tetragonal LiAuCl2 (space group P42/mcm, No. 132) by rev-vdW-DF2 => net magnetization 0.0 Bohr magnetons per atom
Ca3MnAgBi3 (space group Cc) by r²SCAN+rVV10 => net magnetization 0.0 Bohr magnetons per atom
monoclinic NaBiO2 (space group Cc, No. 9) by HSE06+D3 => net magnetization 0.0 Bohr magnetons per atom
tetragonal GdMg4Pd2Ag3 (space group I4/m, No. 87) by r2SCAN => net magnetization 0.7 Bohr magnetons per atom
trigonal CsMnTiBr6 (space group P312, No. 149) by r²SCAN+U+rVV10 (remark: the magnetic order is undecided) => net magnetization 0.7 Bohr magnetons per atom
U2Fe3Si (space group P63/mmc) by r2SCAN => net magnetization 0.2 Bohr magnetons per atom
LaGeRuO6 (space group P-31m) by r2SCAN => net magnetization 0.0 Bohr magnetons per atom
orthorhombic antiperovskite Ca3GeO (space group Pnma, No. 62) by PBE => net magnetization 0.0 Bohr magnetons per atom
NaBaSb (space group P-62m) by r²SCAN+rVV10 => net magnetization 0.0 Bohr magnetons per atom
orthorhombic Mg2AgTl (space group Cmcm, No. 63) by r2SCAN => net magnetization 0.0 Bohr magnetons per atom
triclinic MoO3 (molybdenum(VI) oxide) (space group P-1, No. 2) by r²SCAN+rVV10 => net magnetization 0.0 Bohr magnetons per atom
Fe7Rh9 (space group Pm-3m) by r2SCAN => net magnetization 2.1 Bohr magnetons per atom
cubic TaVRu2 (space group Fm-3m, No. 225) by PBE => net magnetization 0.0 Bohr magnetons per atom
orthorhombic CsFe2S3 (space group Cmcm, No. 63) by r2SCAN => net magnetization 0.0 Bohr magnetons per atom
orthorhombic (C2H8N)2(Br2)Br2 (space group Pbam, No. 55) by r²SCAN+D4 => net magnetization 0.0 Bohr magnetons per atom
hexagonal RbHoF4 (space group P6/mmm, No. 191) by r²SCAN+rVV10 (remark: 4f moments left out) => net magnetization 0.0 Bohr magnetons per atom